DFT results

| crystal | system | functional | remark | result |
|---|---|---|---|---|
| substitutional Hf at a top-layer Al site of the Al/Co-terminated CoAl(110) surface | - | rev-vdW-DF2 | this method missed its lab check on pure metals | reaction energy ΔE for host + Hf(s) → Hf-substituted host + Al(s) -0.09 eV; segregation energy ΔE_seg referenced to a like site 4.1 Å beneath the surface (negative values favour this site) -0.60 eV |
| substitutional Ir at a top-layer Al site of the Al/Ni-terminated NiAl(110) surface | - | r²SCAN+rVV10 on rescaled rev-vdW-DF2 geometries | the same calculation in rev-vdW-DF2 missed its lab check on pure metals | reaction energy ΔE for host + Ir(s) → Ir-substituted host + Al(s) 1.84 eV; segregation energy ΔE_seg referenced to a like site 4.2 Å beneath the surface (negative values favour this site) 0.31 eV |
| (110) face of molybdenum with one tin atom incorporated substitutionally in its first atomic layer | - | BEEF-vdW on rescaled rev-vdW-DF2 geometries | the same calculation in rev-vdW-DF2 missed its lab check on pure metals | substitution energy referenced to solid α-Sn and solid Mo -1.58 eV; segregation energy ΔE_seg referenced to a like site 4.4 Å beneath the surface (negative values favour this site) -2.27 eV |
| Ni in place of one Cu atom 3.6 Å below the Cu(100) surface | - | RPBE on rescaled rev-vdW-DF2 geometries | the same calculation in rev-vdW-DF2 missed its lab check on pure metals | substitution energy relative to bulk Cu and ferromagnetic bulk Ni 0.00 eV; segregation energy ΔE_seg referenced to a like site 5.4 Å beneath the surface (negative values favour this site) 0.01 eV |
| Ir_Pd substitutional defect in amorphous Pd80Si20 | sample mean, one value per site | PBEsol on r²SCAN geometries | not checked against measurements; a learned potential made the glass | substitutional formation energy referenced to bulk Ir and bulk Pd 0.85 eV |
| substitutional Zr at the Ru site 1.3 Å below the Al-terminated RuAl(100) surface | - | r²SCAN+rVV10 on rescaled rev-vdW-DF2 geometries | the same calculation in rev-vdW-DF2 missed its lab check on pure metals | reaction energy ΔE for host + Zr(s) → Zr-substituted host + Ru(s) 1.43 eV; segregation energy ΔE_seg referenced to a like site 4.3 Å beneath the surface (negative values favour this site) 1.17 eV |
| Br substituting for one Rh atom in the outermost plane of stepped Rh(211) | relaxed Br position: off-site | BEEF-vdW on rescaled rev-vdW-DF2 geometries | the same calculation in rev-vdW-DF2 missed its lab check on pure metals | E_f(Br_Rh) vs. HBr(g) − 0.5 H2(g) and solid Rh -1.38 eV; segregation energy ΔE_seg referenced to a like site 4.5 Å beneath the surface (negative values favour this site) -4.67 eV |
| Si-terminated C54-TiSi2(111) surface with one Si atom at 3.1 Å depth replaced by Ti | a < b < c setting | rev-vdW-DF2 | this method missed its lab check on pure metals; the clean surface is partly reconstructed | reaction energy ΔE for host + Ti(s) → Ti-substituted host + Si(s) 0.32 eV; segregation energy ΔE_seg referenced to a like site 4.4 Å beneath the surface (negative values favour this site) -0.47 eV |
| Ru_Pd in Pd(100) (site depth 3.9 Å) | - | rev-vdW-DF2 | this method missed its lab check on pure metals | reaction energy ΔE for host + Ru(s) → Ru-substituted host + Pd(s) 0.43 eV |
| substitutional Pt at a lattice site 3.9 Å below the stepped Ru(10-15) surface | - | RPBE on rescaled rev-vdW-DF2 geometries | the same calculation in rev-vdW-DF2 missed its lab check on pure metals | reaction energy ΔE for host + Pt(s) → Pt-substituted host + Ru(s) -0.01 eV |
| I substituting for one Ir atom at a depth of 3.8 Å in Ir(100) | - | rev-vdW-DF2 | this method missed its lab check on pure metals; the real surface reconstructs, unlike this one | E_f(I_Ir) vs. HI(g) − 0.5 H2(g) and solid Ir 4.36 eV |
| substitutional Ge at the Mo site 3.1 Å below the Si-terminated (112) surface of tetragonal MoSi2 | - | BEEF-vdW on rescaled rev-vdW-DF2 geometries | the same calculation in rev-vdW-DF2 missed its lab check on pure metals | reaction energy ΔE for host + Ge(s) → Ge-substituted host + Mo(s) 3.95 eV; segregation energy ΔE_seg referenced to a like site 5.0 Å beneath the surface (negative values favour this site) -0.65 eV |